Simulation summary

Q: What does hybrid DFT (HSE06) give for the (10-10) face of Ga2 Ge1 Rh2 (P-3m1, #164) (10.7 Å thin film)?
A: The electronic DOS in a window of about ±0.2 eV centered on the Fermi energy is 0.393 states/eV per atom.

Q: What does DFT (r2SCAN) give for Ca2 Cl1 P1 S2 Zn2 (Imm2, #44) (remark: doubtful: the cell and its end members may not have kept one structure)?
A: The alloy formation enthalpy from the I4/mmm parent compounds Ca$_{4}$PS$_{2}$Cl and Zn$_{4}$PS$_{2}$Cl is 42.43 meV/atom.

Task: estimate the HISS result for the Sn$_\text{Sb}$ defect (5-fold site) in Bi1 Rh4 Sb3 Sr2 (C222, #21) (1 out of 9).
Answer: electronic DOS in a window of about ±0.4 eV centered on the Fermi energy 0.401 states/eV per atom

Task: estimate the MS1 result for Sc substituting for Fe (next to 8 Fe) in D03 Fe3Ga (Fm-3m) (1 in 24) (remark: doubtful: it includes the strain energy of another functional's geometry).
Answer: ΔE$_{sub}$ -0.06 eV

Q: What does r²SCAN+rVV10 give for the Sn$_\text{Bi}$ defect in Bi1 I1 O3 Te1 (P2$_{1}$/c, #14) (1 out of 4) (remark: doubtful: it includes the strain energy of another functional's geometry)?
A: The ΔE$_{sub}$ is 0.64 eV.

Task: estimate the MACE-MPA-0 (machine-learned potential) result for Nb5 Ta1 (F-43m, #216).
Answer: atomic volume 18.9 Å³/atom

Task: estimate the r²SCAN+D4+SOC result for La3Cu2Zn (P4/mmm).
Answer: electronic DOS in a window of about ±0.2 eV centered on the Fermi energy 0.876 states/eV per atom

Task: estimate the rMGGAC result for C6 Cr23 (Fm-3m, #225).
Answer: electronic DOS in a window of about ±0.4 eV centered on the Fermi energy 0.792 states/eV per atom

Task: estimate the DFT (r2SCAN) result for the neutral v$_\text{Zn}$ defect (site 2 of 2) in Ge1 Sb4 Zn3 (I-42m, #121) (32-atom simulation cell, with respect to the elemental phases).
Answer: formation energy E$_{f}$ 1.61 eV

Q: What does SCAN+rVV10 give for the P$_\text{S}$ defect in 2H-tantalum disulfide (P6$_{3}$/mmc, #194) (1 out of 16) (remark: doubtful: the cells may differ in a second way, such as a distortion that only some of them made, so their differences needn't come from the stated change)?
A: The ΔE$_{sub}$ is 2.05 eV.

Task: estimate the DFT-PBEsol result for a neutral Ag vacancy in Ca2Pd3Ag (R-3m) (24-atom cell).
Answer: electronic DOS in a window of about ±0.4 eV centered on the Fermi energy 0.443 states/eV per atom

Task: estimate the MACE-MPA-0 (machine-learned potential) result for the Rb$_\text{Sr}$ defect in tetragonal strontium hafnate (1 out of 8).
Answer: ΔE$_{sub}$ 3.44 eV